C16H18AuCl2NO2 (P-1) by r²SCAN+rVV10 => field gradient's asymmetry (N) 0.10, field gradient Vzz (Au) 40.7 ×10²¹ V/m², field gradient's asymmetry (Au) 0.40
Hf–O glass (33.3 at.% Hf and 66.7 at.% O), Co_{Hf} defect, site-mean value, Fermi energy at the valence band edge, chemical potentials from face-centered cubic cobalt and hexagonal close-packed hafnium by r2SCAN meta-GGA (remark: the same calculation in HSE06 failed its lab check; a learned potential made the glass) => formation energy (charge -1) 9.93 eV, formation energy (charge -2) 11.63 eV, formation energy (charge -3) 15.55 eV
tetragonal Mg₂Ir₅AlB₂ (P4/mbm), holes by r²SCAN+SOC (remark: The undoped crystal's own electrons and holes change the coefficient by 10 μV/K or more up to 10²¹ per cm³ at 300 K, up to 10²¹ at 600 K and up to 10²¹ at 900 K, and the second set's often at heavier doping and lower temperature too. Those values hang on the overlap, and on giving electrons and holes the same relaxation time. r2SCAN can close a real gap) => Seebeck coefficient at 300 K (doping 1e+18 per cm³) 6 μV/K, Seebeck coefficient at 300 K (doping 1e+19 per cm³) 6 μV/K, Seebeck coefficient at 300 K (doping 1e+21 per cm³) 5 μV/K
Sr8Au2In (C2/m), 197Au Mössbauer spectrum by r2SCAN meta-GGA => quadrupole splitting (Au) -1.05 mm/s, field gradient Vzz (Au) -9.87 ×10²¹ V/m², field gradient's asymmetry (Au) 0.19
orthorhombic FrYHgSe₃ (Cmcm) by r²SCAN+rVV10 => quadrupole coupling size (Hg) 175 MHz, highest NQR line (Hg) 88.4 MHz
B2 CoGa (Pm-3m) by r²SCAN+SOC => orbital moments (spins along a, Co) 0.033 μB
CsLiNpTe3 (Cmcm) by r²SCAN+rVV10 => energy above hull 20 meV/atom
SiO2 (I-42d), at 300 K by r2SCAN meta-GGA => lattice thermal conductivity 16 W/(m K), isotopically pure lattice thermal conductivity 16 W/(m K), lattice thermal conductivity in 100 nm grains 13 W/(m K), lattice thermal diffusivity 9.9 mm²/s, heat capacity weighted anharmonic linewidth percent of frequency 1.9 [lab value: SiO2 (amorphous, vitreous silica): thermal conductivity 1.4 W/(m K) (298 K)]
trigonal Ba₆PdAu (P-31c), 197Au Mössbauer resonance by r2SCAN meta-GGA => quadrupole splitting (Au) 0.20 mm/s, field gradient Vzz (Au) 1.90 ×10²¹ V/m², field gradient's asymmetry (Au) 0.00
cubic diamond (C), As_{C}-As_{C} associate by r2SCAN meta-GGA => binding energy (positive if they attract) (As_C(+1) + As_C(+1) → As_C–As_C(+2)) -3.18 eV
YAM (Y₄Al₂O₉), Oᵢ defect, optimal growth conditions for forming the defect by r²SCAN with HSE06 band edges (remark: further charges may be stable) => formation energy with Fermi level at valence band top (charge +2) 0.13 eV, formation energy with Fermi level at valence band top (charge +1) 0.59 eV
orthorhombic Ba₂OSe (Pmn2₁), O_{Se} defect, optimal growth conditions for forming the defect by r²SCAN+rVV10 with HSE06 band edges => formation energy with Fermi level at valence band top (charge +1) -0.04 eV, formation energy with Fermi level at valence band top (charge 0) 0.39 eV
tetragonal Ti₂VNi (P4/mmm) by r²SCAN+SOC => magnetic anisotropy constant 0.043 MJ/m³, magnetic anisotropy energy 0.016 meV per magnetic atom
orthorhombic RhCuAuIn (Pmmm), 197Au Mössbauer resonance by r2SCAN meta-GGA => quadrupole splitting (Au) 2.45 mm/s, field gradient Vzz (Au) 22.5 ×10²¹ V/m², field gradient's asymmetry (Au) 0.41
tetragonal NbAs(001) on a tetragonal Rb₂CaH₄(001) substrate by r²SCAN+rVV10 => shortest distance across 3.16 Å, interface dipole 0.97 eV
Pbcn Mo2C(010) on Ima2 Ca2Ga2O5(010) by r²SCAN+rVV10 => shortest distance across 1.99 Å, interface dipole -0.12 eV